{"formula": "RuTaP", "sg": "F4̄3m", "xc": "PBEsol", "static permittivity": 29.6}